[r²SCAN] Ca2LaZn2 (Cmcm): modulus of elasticity in shear = 17.6 GPa, E-modulus = 44.3 GPa, Poisson's ratio ν = 0.26, density = 4.07 g/cc, bulk modulus −V(∂P/∂V) = 30.7 GPa, universal elastic anisotropy (A_U) = 0.34
[r²SCAN] orthorhombic AgLaMg3 (Pnma, #62): 5d-projected electron count per La site in the occupied bands = 2.7, barycentre of the filled part of the La 5d band referenced to the Fermi energy = -1.16 eV, 4f-projected electron count per La site in the occupied bands = 0.1, barycentre of the filled part of the La 4f band referenced to the Fermi energy = -0.81 eV, 4d-projected electron count per Ag site in the occupied bands = 9.8, barycentre of the filled part of the Ag 4d band referenced to the Fermi energy = -5.40 eV
[r2SCAN+U] tetragonal MnO8Se2Zn (I-4m2, #119): maximum spin moment within an atomic sphere = 4.33 Bohr magnetons
[r2SCAN+rVV10] rhombohedral Cl6Hg2LiRb (R-3, #148): energy separation between the two highest valence bands = 0.00 eV
[r²SCAN] monoclinic AgO8P2Sr2 (C2/m, #12): average electron effective mass = 3.60 m_0
[r2SCAN+rVV10] KOsP (P4/nmm): V_zz at the K nucleus = -1.03 ×10²¹ V/m², η_Q(K) = 0.00, absolute value of eQV_zz/h at the potassium nucleus = 1.50 MHz, position of the highest-frequency peak in the potassium NQR spectrum = 0.748 MHz, V_zz at the P nucleus = -2.63 ×10²¹ V/m², η_Q(P) = 0.00
[r²SCAN] Sc3Hf2NbN6 (C2/m): unscreened Drude plasma energy = 5.17 eV, minimum unscreened ħω_p over polarizations = 4.51 eV, lowest plasmon energy ħω_pl = 14.87 eV, quasi-static Q_LSPR (−ε_1/ε_2) at 633 nm = 1.9, fraction of incident sunlight absorbed by an opaque specimen = 35 %, luminous transmittance of a 10 nm thick film = 67 %
[HSE06] TlGeAsO6 (P312): calculated E_gap = 2.31 eV
[r²SCAN] rhombohedral Cr2Fe15Sm2 (R-3m, #166): 5d-projected electron count per Sm site in the occupied bands = 2.5, barycentre of the filled part of the Sm 5d band referenced to the Fermi energy = -2.34 eV, 3d-projected electron count per Cr site in the occupied bands = 5.2, barycentre of the filled part of the Cr 3d band referenced to the Fermi energy = -2.12 eV, 3d-projected electron count per Fe site in the occupied bands = 6.7, barycentre of the filled part of the Fe 3d band referenced to the Fermi energy = -2.57 eV
[r²SCAN] tetragonal Fe3Ti2V (P4/mmm, #123): unscreened Drude plasma energy = 5.11 eV, minimum unscreened ħω_p over polarizations = 5.06 eV, lowest plasmon energy ħω_pl = 15.59 eV, fraction of incident sunlight absorbed by an opaque specimen = 43 %, luminous transmittance of a 10 nm thick film = 25 %, hyperbolic bandwidth = 0.00 eV
[r2SCAN with spin–orbit coupling] tetragonal Cl4CsGeRb (I4mm, #107): spin splitting ΔE_VB = 0.00 meV, valence-band spin-splitting strength α_v = 0.09 eV Å, spin splitting of the conduction band = 0.00 meV, conduction-band spin-splitting coefficient α = 0.17 eV Å
[r2SCAN+rVV10] tetragonal BiCa3Te4 (I4/mmm, #139): reflectance at 450 nm = 25 %, reflectance at 550 nm = 13 %, reflectance at 633 nm = 34 %, reflectance at 650 nm = 48 %
[r²SCAN] RhPt3Sb8 (R-3): mean Bader basin volume V_Bader of Rh = 19.5 Å3, mean Bader basin volume V_Bader of Pt = 22.9 Å3, mean Bader basin volume V_Bader of Sb = 23.1 Å3
[r²SCAN] hexagonal B4MgMo (P6/mmm, #191): atomic volume = 9.1 Å3/atom
[r²SCAN] orthorhombic Al5Co (Pmma, #51): L* = 83, CIELAB a* = 2, CIELAB b* = -3, CIE 1976 a,b chroma = 3
[r2SCAN+rVV10] TiNb4Te8 (P63/mmc): electronic density of states at the Fermi level N(E_F) = 0.35 per eV per atom